Computed values

| Crystal | Space group | Case | Method | Remark | Result |
|---|---|---|---|---|---|
| alpha-AlF3 | R-3c | interstitial W, in the growth that favours it most, with chemical potentials relative to the elements of 0 eV for W | r2SCAN with HSE06 band edges | a lower state may be missing; an unsure finite-size correction; not checked against measurements | E_f(q = +4, EF = E_VBM) -8.87 eV; E_f(q = +3, EF = E_VBM) -7.05 eV; E_f(q = +2, EF = E_VBM) -3.08 eV; E_f(q = -3, EF = E_VBM) 40.28 eV; E_form (EF at midgap) 7.44 eV |
| gas-phase dissociative ionization e⁻ + tBu-amd → (CH3)3CNCNC(CH3)3 + CH3⁺ + 2 e⁻ | - | parent molecule: the neutral radical of the N,N'-di-tert-butylacetamidinato ligand | r2SCAN-D4//ωB97X-D3(BJ) | not checked against measurements | reaction threshold energy from thermochemistry at 0 K 10.65 eV |
| amorphous SiO₂ surface with an OH density of 4.1 nm⁻² | - | W(CO)6 adsorbed, simulation cell cross-section 1.45 nm² | r2SCAN+rVV10 | not checked against measurements; one patch of a glass that a learned potential made; the slab has a lower form | molecular adsorption energy, E(surface + molecule) − E(surface) − E(molecule) -0.77 eV |
| bare (110) face of RuAl | - | C atom (bonded to 3 H and C) of intact adsorbed Pt(MeCp)Me3, surface coverage 1.00 nm⁻² | r2SCAN ΔSCF on r2SCAN+rVV10 geometries | not checked against measurements; partly dissociated, with a bond stretched by over 18%; at best metastable, as a reacted form is lower | core-level C 1s binding-energy shift (relative to C bonded to 3 H and C in gaseous Pt(MeCp)Me3, after adding the adsorbate-free surface's work function) -1.35 eV; initial-state part of the C 1s shift (relative to C bonded to 3 H and C in gaseous Pt(MeCp)Me3, after adding the adsorbate-free surface's work function) 1.21 eV; final-state (screening) part of the C 1s shift (relative to C bonded to 3 H and C in gaseous Pt(MeCp)Me3, after adding the adsorbate-free surface's work function) -2.56 eV |
| β-Si3N4 | P63/m | B on Si's site next to P on Si's site, charge 0, C1 symmetry, local vibrational mode: the 3rd highest of 6, mostly of atoms other than the defect's P and B, in a phonon gap | PBEsol at r2SCAN's lattice | its lab check passed, but had no case like this | harmonic frequency ω 806 1/cm |
| diamond cubic Si | Fd-3m | interstitial B, charge +1, no free-carrier scattering, 1e20 defects/cm³ | r2SCAN + T-matrix and Boltzmann transport | this method missed its lab check on dopants that give free carriers | κ_lat at 300 K with boundary scattering (L = 20 nm) 13.7 W/mK; κ_lat at 300 K with boundary scattering (L = 100 nm) 28.3 W/mK; κ_lat at 300 K with boundary scattering (L = 1000 nm) 54.6 W/mK |
| gas-phase dissociative electron attachment e⁻ + ZnMe(iBu) → ZnMe + iBu⁻ | - | - | ωB97M-V//ωB97X-D3(BJ) | not checked against measurements | reaction threshold energy from thermochemistry at 0 K 2.94 eV |
| hcp-Ru STGB (202̄1)[12̄10] with Si solute | - | substituted for Ru where the boundary is most open, one solute atom per 0.72 nm² of grain boundary | r²SCAN | this method missed its lab check | segregation energy from substitutional solution in bulk ruthenium (negative when the solute is bound) -0.34 eV |
| gaseous PbF4 | - | name: lead tetrafluoride | binary-encounter-Bethe (BEB) theory on Hartree-Fock orbitals with an ωB97M-V threshold | not checked against measurements; too low, as an outer core shell is left out | total ionization cross section at an incident electron energy of 15 eV 0.0157 Å²; total ionization cross section at an incident electron energy of 20 eV 0.671 Å²; total ionization cross section at an incident electron energy of 30 eV 2.78 Å²; total ionization cross section at an incident electron energy of 50 eV 5.13 Å²; total ionization cross section at an incident electron energy of 70 eV 6.18 Å²; total ionization cross section at an incident electron energy of 100 eV 6.69 Å² |
| amorphous indium gallium zinc oxide with an atomic ratio of In:Ga:Zn = 1:1:2 | - | O atom (bonded to 1 In and 2 Ga at 1.82 to 2.27 Å), quenched, defect-free, sample ID 5 | r2SCAN with semicore states | such values missed their lab check; a learned potential made the glass | C_Q (e²qQ/h) of ¹⁷O 4.02 MHz |
| isolated neutral Li–Zr atom pair | - | Φ = V/VC, with VC the bare-nucleus Coulomb repulsion, lowest electronic state found | scalar-relativistic r2SCAN | not checked against measurements | screening function φ(0.1 Å) 0.480; screening function φ(0.125 Å) 0.415; screening function φ(0.15 Å) 0.360; screening function φ(0.2 Å) 0.279; screening function φ(0.25 Å) 0.225; screening function φ(0.3 Å) 0.187 |
| the aqueous equilibrium [InF(H2O)5]²⁺ + F⁻ ⇌ [InF2(H2O)4]⁺ + H2O | - | - | r2SCAN-D4/SMD//B3LYP-D4 with no outer waters | the same calculation in ωB97M-V/SMD missed its lab check; the method's mean absolute error on like measurements is 8.8 log units; a structure keeps a stray imaginary mode | log10 K_assoc at T = 25 °C 19.5 |
| Pt(MeCp)Me3 adsorbed on bare InP(110) | - | adsorbed without dissociation, 0.68/nm² | r2SCAN+rVV10 | partly dissociated, with a bond stretched by over 18% | distortion energy of the surface on adsorption 0.33 eV; deformation energy of the adsorbate 1.82 eV; interaction energy of the strained adsorbate and surface in the distortion/interaction analysis -3.44 eV; Ec^nl contribution to E_ads -0.68 eV |
| porous organosilicate glass (SiCOH) with two methyl groups to three Si (modelled as Si27C18O45H54) | - | one CO2 molecule, at one cell's bottleneck, centred 2.39 Å from the nearest atom of the undisturbed glass, closest contact O to H 2.54 Å | r2SCAN on r2SCAN+rVV10 geometries | not checked against measurements; the glass is a bond-switching model; the gas only turns or shifts at the saddle; a lower path may be missing; the top is approximate, as no saddle converged | activation energy for permeation, from the gas phase to the top of the easiest path through the glass -0.04 eV; percolation barrier for diffusion through the glass, measured from the deepest site 0.14 eV |
| tetragonal (P42/nmc) ZrO₂ co-doped with Al on 3.12% and Ga on 3.12% of the cation sites, with compensating vacancies on 1.56% of the O sites | - | zero stress, one Zr₃₀AlGaO₆₃ special quasirandom structure (SQS) | PBEsol | the same calculation in r2SCAN+rVV10 missed its lab check | mean static relative permittivity at constant strain 44.4; ε_min^S (static, smallest principal value) 20.6; intermediate principal value of the clamped static dielectric tensor 51.2; highest principal static k value at fixed strain 61.5 |
| ZnO | P63mc | wurtzite structure, in shear on (10-11) along [-12-10], other stresses relaxed | RPBE | the same calculation in r2SCAN missed its lab check | theoretical shear strength at the first true-stress peak 8.56 GPa |
| B-doped Σ9 (221)[11̄0] symmetric tilt grain boundary in bcc Mo | - | GB solute coverage = 1.12 atoms nm⁻² | PBEsol | the same calculation in r2SCAN missed its lab check | strongest-binding-site segregation energy, relative to the most stable site in bulk Mo (negative if bound) -2.90 eV |
| splitting of Ta(CH₃O)₅* into Ta(CH₃O)₄* and CH₃O* on the Al₃Ta(110) surface with aluminum as the outermost layer | - | - | r2SCAN+rVV10//rev-vdW-DF2 | the same calculation in rev-vdW-DF2 missed its lab check; no saddle, as the path falls straight to the products | activation energy along the proposed path, from the adsorbed reactant 0.47 eV; maximum energy along the proposed reaction path, relative to the gas-phase reactant -3.32 eV |
| L12 Al3Li(111) under a thin melt-quenched Al2O3 layer | - | overlayer of 50 atoms/nm², configurational average (n = 2), 111 Å² surface supercell | r2SCAN + Boltzmann transport | this method missed its lab check on pure metals; a learned potential made the layer | 1 − p, with p the Fuchs specularity parameter (0 for specular reflection) 0.885; thickness-normalised excess resistivity Δρ·d for one surface of a thick film 12.81 μΩ cm nm |
| an interstitial O2 molecule in amorphous InGaZnO4 (cooled at 270 K/ps) | - | at a site beside a void where it rests at charge 0 as a triplet O2 molecule, with O bonded to no metal, and O bonded to no metal, Fermi level at the conduction band minimum, against O2 gas | r²SCAN | a learned potential made the glass; not checked against measurements, and a related check on crystals missed; without dispersion; one site in one model | defect formation energy E^f[X^q] for q = 0 0.48 eV |
| β-Ga₂O₃(001) slab in vacuum (6 cation layers, bulk space group C2/m) | - | orientation given in the axes of a 12.2 × 3.0 × 5.8 Å cell, both faces clean | r2SCAN+rVV10 | not checked against measurements | effective co-ordination number of cation layer 1, counting inwards from each face and averaging the two 4.1; effective co-ordination number of cation layer 2, counting inwards from each face and averaging the two 4.9; effective co-ordination number of cation layer 3, counting inwards from each face and averaging the two 4.9 |
| gaseous Ga(OEt) | - | name: ethoxogallium | B2GP-PLYP-D3(BJ)//ωB97X-D3(BJ) | not checked against measurements | IE_v 9.24 eV; adiabatic IP 8.97 eV |
| amorphous indium gallium zinc oxide with an atomic ratio of In:Ga:Zn = 2:3:1 | - | O atom (bonded to 2 Ga and 1 Zn; 1.96 Å from the defect) at interstitial H (charge +1; as a hydroxyl; nearest metals Ga at 2.4 Å, Ga at 2.7 Å, In at 2.7 Å, Zn at 2.8 Å and Ga at 2.9 Å) | HSE06 on r2SCAN geometries | such values missed their lab check; a learned potential made the glass | C_Q (e²qQ/h) of ¹⁷O 4.61 MHz |
| amorphous indium gallium zinc oxide with an atomic ratio of In:Ga:Zn = 5:1:6 | - | O atom (bonded to 2 In and 1 Ga; 3.18 Å from the defect) at an O vacancy holding one H (charge -1; as H on metal; the missing O was bonded to 1 In, 1 Ga and 1 Zn; nearest metals In at 1.7 Å, In at 2.0 Å, In at 2.3 Å, Zn at 2.3 Å and Zn at 3.7 Å) | r²SCAN | not checked against measurements; a learned potential made the glass; the structure isn't a minimum in HSE06; metals trap two of the electrons, and in HSE06 such forms are almost never as stable as charge +1; without the cell's charged background, about 0.2 eV higher per unit of positive charge; with the core hole its sign may differ | initial-state oxygen 1s core-electron binding energy minus its mean value in the film without defects -0.15 eV; ΔEB(O 1s, initial state) with respect to the same site in the defect-free cell -0.06 eV |
| Co(0001) (clean surface) | - | C atom (in CH3; bonded to 3 H, and to 3 Co of the surface) of reacted AlMe2Cl (split into CH3Al (on Co), CH3 (on Co) and Cl (on Co)), surface coverage 1.19 nm⁻² | RPBE ΔSCF on r2SCAN+rVV10 geometries | its lab check passed, but had no case like this; other products may be lower | C 1s core-electron binding energy (CEBE) from EF on a scale anchored to one measured line 283.89 eV |
| ordered Hf₀.₅Zr₀.₅O₂ | Pc | copper incorporated on the hafnium sublattice, polar orthorhombic phase, Hf and Zr in alternate (001) planes, charge -1, spin 1, about C1 symmetry, nucleus: Cu with 5 O at 1.93 to 2.09 Å, part of the defect and with the most spin | HSE06 | transition-metal guests' couplings missed their lab check; much of the isotropic part may be the PAW potential's error; the orbital term is left out, and may be large | Fermi contact contribution to the ⁶³Cu hyperfine coupling -291 MHz |
| the gas-phase dissociative ionization e⁻ + OEt → MeCHO + H⁺ + 2 e⁻ | - | parent molecule: ethoxyl radical | ωB97M-V//ωB97X-D3(BJ) | not checked against measurements; a structure keeps a stray imaginary mode | reaction threshold energy from thermochemistry at 0 K 14.17 eV |
| Pbcn ZrO₂ (100) slab in vacuum (8 cation layers) | - | orientation given in the axes of a 5.0 × 5.6 × 5.2 Å cell, both faces clean | r2SCAN+rVV10 | not checked against measurements; the Pbcn crystal isn't quite a minimum; it may have no barrier to the lower form; only metastable | cation Bader charge averaged over cation layer 1 on both sides (layer 1 = outermost) 2.57 e; cation Bader charge averaged over cation layer 2 on both sides (layer 1 = outermost) 2.66 e; cation Bader charge averaged over cation layer 3 on both sides (layer 1 = outermost) 2.68 e; cation Bader charge averaged over cation layer 4 on both sides (layer 1 = outermost) 2.68 e |
| decomposition CH₂N* → HCN* + H* over Si-terminated PtSi(011), indexed with b < a < c | - | - | harmonic transition-state theory on r2SCAN+rVV10//rev-vdW-DF2 | the same calculation in rev-vdW-DF2 missed its lab check on barriers | log10(kf/s⁻¹) at 200 °C 2.6; log10(kf/s⁻¹) at 300 °C 4.4; log10(kf/s⁻¹) at 400 °C 5.7; log10 kb (s⁻¹ per site, unit coverages) at 300 °C 4.7 |
| amorphous HfO2 with 6.7 OH per nm² | - | tetrakis(dimethylamido)hafnium adsorbed on a full inhibitor layer of butanethiol (bound by BuSH + OH* → C4H9S* + H2O; 3.3 per nm²), 1.19 nm² cell | r2SCAN+rVV10 | one patch of a glass that a learned potential made | closest N···H contact, N of the molecule to H of an inhibitor 2.56 angstrom; elevation of the precursor's Hf above the highest non-hydrogen atom of the undisturbed layer 1.1 angstrom; total Bader charge of the adsorbed molecule 0.02 e |
| elementary step *Al(CH₃CH(CH₂)CH₃) + *H → *Al + *CH₃CH(CH₃)CH₃ on the Al/Sc termination of Al₃Sc(111) | - | - | harmonic transition-state theory on RPBE//rev-vdW-DF2 | - | log10 of the forward rate constant in site⁻¹ s⁻¹ at 200 °C and unit coverages -8.6; log10 of the forward rate constant in site⁻¹ s⁻¹ at 300 °C and unit coverages -4.8; log10 of the forward rate constant in site⁻¹ s⁻¹ at 400 °C and unit coverages -2.1; log10 kb (s⁻¹ per site, unit coverages) at 300 °C -4.4 |
| amorphous indium gallium zinc oxide with an atomic ratio of In:Ga:Zn = 1:3:6 | - | O atom (bonded to 2 Ga and 2 Zn; 2.79 Å from the defect) at interstitial H (charge +1; as a hydroxyl; nearest metals Ga at 2.3 Å, Zn at 2.5 Å, In at 2.6 Å, In at 2.9 Å and Ga at 2.9 Å) | HSE06 on r2SCAN geometries | such values missed their lab check; a learned potential made the glass | C_Q (e²qQ/h) of ¹⁷O 3.10 MHz |